DFT results

compound & space group & case & observed & functional & remark & result \\
\hline
PtMgIn & F-43m & - & - & MS-PBEl & doubtful & energy of mixing from PtIn2 and PtMg2 in the Fm-3m structure -54.99 meV/atom \\
InGaP2 & Cmmm & - & - & r2SCAN meta-GGA & - & lattice constant a 9.597 Å; lattice constant b 10.06 Å; lattice constant c 4.007 Å; density 4.234 g/cm³; mean distance to the nearest neighbour 2.414 Å; shortest distance from In to its first shell of neighbours 2.509 Å \\
Pb$_{3}$Hf$_{2}$ZrO$_{9}$ & No. 156 & - & - & GGA-PBEsol & - & elastic constant C13 86.47 GPa; elastic constant C33 193.4 GPa; elastic constant C44 50.31 GPa; Poisson's ratio (Hill average) 0.307; longitudinal speed of sound in a polycrystal 4.811 km/s; transverse speed of sound in a polycrystal 2.536 km/s \\
ordered Bi2S0.5Se0.5Te2 & #6 & - & - & r2SCAN+D3(BJ) & - & formation energy -0.31 eV/atom \\
CdSnO$_{3}$ & No. 161 & - & - & GGA-PBEsol & - & elastic Debye temperature 446.7 K \\
SrZn$_{2}$GaGe & No. 107 & - & - & r2SCAN meta-GGA & - & volume 20.0 Å³/atom \\
BeCd$_{3}$TeS$_{3}$ & No. 160 & lattice parameters set to BeHg$_{3}$TeS$_{3}$ values & - & GGA-PBEsol & - & lowest optical phonon at the zone centre (negative if imaginary) 46.37 cm⁻¹ \\
NbTi3Sb2P2 & P3m1 & +3% uniaxial strain along [0001], other dimensions held & - & TASK & - & density of states within about 0.2 eV of the Fermi level 0.414 states/eV per atom \\
CuRh$_{2}$Pt & No. 119 & - & - & WC & - & density of states within about 0.2 eV of the Fermi level 0.967 states/eV per atom; mean Fermi velocity 2.994 10⁵ m/s \\
cubic BaZrO$_{3}$ & No. 221 & [110], [001] shear strain component = +3% & - & PET-MAD-S 1.6 (machine-learned potential) & - & energy relative to the unstrained cell 3.622 meV/atom; shear stress 2.611 GPa \\
alpha-PbO2-type GeO2 & Pbcn & +0.75% biaxial strain in the (001) plane & unstrained GeO2 (rutile, P42/mnm): optical gap 5.35 eV (direct-allowed transition) & GGA-PBEsol & - & calculated band gap 1.80 eV \\
MgZrO3 & R3c & - & - & rigid-ion Morse (force field) & - & lowest optical phonon at the zone centre (negative if imaginary) 205.0 cm⁻¹ \\
La2AlInO6 & R-3 & - & - & r2SCAN+D4 & - & volume 12.4 Å³/atom \\
Y$_{2}$ScRh$_{3}$Ni$_{6}$ & No. 12 & - & - & r2SCAN meta-GGA & - & magnetic moment 0.29 μB/atom \\
LiRhS$_{2}$ & No. 164 & - & - & GGA-PBEsol & without LO-TO splitting & highest zone-center phonon 337 cm-1 \\
HfNb$_{2}$TiC$_{4}$ & No. 10 & - & - & HSE06 hybrid DFT & - & formation energy -0.87 eV/atom \\